Calculated properties

Calculations on tricarbonyl(trimethylenemethane)ruthenium adsorbed on a full inhibitor layer of (3-aminopropyl)triethoxysilane (bound by APTES → SiC9H22NO3* + ½ H2; 1.3 per nm²) on Ru (0001), bare (1.57 nm² cell) with r2SCAN+rVV10 (remark: it binds more strongly between the inhibitors) yield a minimum O(molecule)–H(inhibitor) distance of 2.55 Å, a height of the precursor's Ru relative to the undisturbed layer's topmost non-H atom of -0.2 Å and a total Bader charge of the adsorbed molecule of -0.04 e.

Calculations on tricarbonyl(trimethylenemethane)ruthenium adsorbed on a full inhibitor layer of pinacolborane (bound by HBpin → HBpin*; 2.2 per nm²) on bare TiN(100) slab (1.78 nm² cell) with r2SCAN+rVV10 yield a minimum O(molecule)–H(inhibitor) distance of 2.52 Å, a height of the precursor's Ru relative to the undisturbed layer's topmost non-H atom of 2.8 Å and a total Bader charge of the adsorbed molecule of -0.03 e.